DFT results

According to r²SCAN, a Zn atom (bonded to 3 O; to 4 O without the defect; 1.69 Å from the defect) at an O vacancy (charge 0; the missing O was bonded to 2 In and 1 Zn; nearest metals Zn at 1.7 Å, In at 1.9 Å, In at 2.4 Å, Zn at 2.9 Å and Zn at 3.1 Å) in a-InGaZnO₄ model prepared by cooling at 270 K/ps (remark: such values missed their lab check; a learned potential made the glass) has a ⁶⁷Zn quadrupolar coupling constant C_Q of -12.3 MHz and a quadrupolar asymmetry of 0.60.